Calculated properties

tetragonal Pt₅AlSn (P4/mmm); AM05; density of states within about 0.4 eV of the Fermi level: 0.523 states/eV per atom
monoclinic WMo₂Ge₃Si₃ (Cm); HSE06; density of states within about 0.4 eV of the Fermi level: 0.082 states/eV per atom
orthorhombic Ti₃Co (Cmcm); HSE06; density of states within about 0.4 eV of the Fermi level: 0.789 states/eV per atom
cubic RhCoZnSn (F4̄3m), substitutional Mn impurity at the Co site (MnCo), x_Mn = 25%; HSE06; density of states within about 0.4 eV of the Fermi level: 0.259 states/eV per atom; spin polarisation near the Fermi level: -4.18 %; largest spin moment on one atom: 4.232 μB
tetragonal Ta₃W₂Fe (P4/mmm), neutral missing Fe atom (VFe), 24-site supercell; r2SCAN+rVV10; density of states within about 0.4 eV of the Fermi level: 0.683 states/eV per atom; spin polarisation near the Fermi level: 7.69 %; net spin moment of the cell: 1.623 μB; largest spin moment on one atom: 1.761 μB
trigonal Mg₃Au (P31m), substitutional Ni impurity at the Au site (NiAu), 1 of 18 replaced; HSE06; density of states within about 0.4 eV of the Fermi level: 0.252 states/eV per atom
orthorhombic Al₄NPAs₂ (Pmm2); LDA; density of states within about 0.4 eV of the Fermi level: 0.046 states/eV per atom
A15 Mo3Ge (Pm-3n), Nb substituting for Ge, 25% Nb; WC; density of states within about 0.4 eV of the Fermi level: 0.586 states/eV per atom
cubic Ba₂MgSbO₆ (Fm3̄m), substitutional Bi impurity at the Sb site (BiSb), 1 of 4 replaced; HSE06; density of states within about 0.4 eV of the Fermi level: 0.547 states/eV per atom
orthorhombic Ge₅SiC (Imm2), substitutional In impurity at the Ge site (InGe) (site 7 of 10), x_In = 5%; GFN1-xTB (tight binding); density of states within about 0.4 eV of the Fermi level: 0.151 states/eV per atom
orthorhombic ZrPd₇As₂ (Fmmm), substitutional Au impurity at the Pd site (AuPd) (12-fold site), 1 of 21 replaced; r2SCAN; density of states within about 0.4 eV of the Fermi level: 0.436 states/eV per atom
Ta4ScV7 (Cmm2), close pair; r2SCAN (remark: doubtful: the average over energy may be far from the value at the Fermi level itself, and can even change the other way); density of states within about 0.4 eV of the Fermi level: 1.295 states/eV per atom
tetragonal Y₂CrPt₃Si₄ (P4̄m2), neutral interstitial H (Hᵢ), 30-site supercell; r2SCAN; density of states within about 0.4 eV of the Fermi level: 0.315 states/eV per atom; spin polarisation near the Fermi level: -0.44 %; net spin moment of the cell: 8.107 μB; largest spin moment on one atom: 2.831 μB
orthorhombic Sr₂Rh₅Ge₄ (Fmmm), neutral missing Rh atom (VRh) (site 3 of 3), 33-site supercell; PBEsol; density of states within about 0.4 eV of the Fermi level: 0.399 states/eV per atom
trigonal WSi₂C₃ (P3m1), neutral missing C atom (VC) (next to 4 Si), 24-site supercell; TM; density of states within about 0.4 eV of the Fermi level: 0.336 states/eV per atom
monoclinic Ba₄PtPdBr₂ (P2/m), neutral missing Pd atom (VPd), 32-site supercell; PBEsol; density of states within about 0.4 eV of the Fermi level: 0.557 states/eV per atom
trigonal Y₃Au₂Ag₃ (P31m), neutral missing Y atom (VY), 24-site supercell; r2SCAN; density of states within about 0.4 eV of the Fermi level: 0.603 states/eV per atom
monoclinic Sc₈As₃Se₄ (C2/m), substitutional S impurity at the Se site (SSe) (site 1 of 3), x_S = 25%; MVS; density of states within about 0.4 eV of the Fermi level: 0.450 states/eV per atom
orthorhombic GeSi₈C₃ (Pmm2), neutral missing Si atom (VSi) (site 2 of 5), 48-site supercell; TM; density of states within about 0.4 eV of the Fermi level: 0.180 states/eV per atom
tetragonal MgLa₂Rh₃Ge₄ (P4̄m2), neutral Rh antisite on the Ge site (RhGe) (site 1 of 3), 30-site supercell; optB88-vdW; density of states within about 0.4 eV of the Fermi level: 0.643 states/eV per atom
monoclinic SrCa₈Mg₄ (C2/m), substitutional Ta impurity at the Ca site (TaCa) (14-fold site), 1 of 16 replaced; PBEsol; density of states within about 0.4 eV of the Fermi level: 1.141 states/eV per atom
orthorhombic YGa₄Al (Pmma), neutral missing Ga atom (VGa) (next to 4 Al, 6 Ga and 2 Y), 48-site supercell; HSE06; density of states within about 0.4 eV of the Fermi level: 0.313 states/eV per atom
TiW6 (R-3m), Ta substituting for Ti, 1 in 4; optB88-vdW; density of states within about 0.4 eV of the Fermi level: 0.436 states/eV per atom
cubic Mo₆GaSi (Pm3̄), substitutional Nb impurity at the Mo site (NbMo), 1 of 24 replaced; PBEsol; density of states within about 0.4 eV of the Fermi level: 0.455 states/eV per atom